1. BH3* → BH2* + H* on Ir(111) precovered with 7.8 F/nm², 1.03 nm² cell: RPBE//rev-vdW-DF2 (remark: no saddle was found on the path; the clean surface's value is doubtful) highest energy along the proposed pathway minus the clean-surface value, both relative to the gas phase 0.24 eV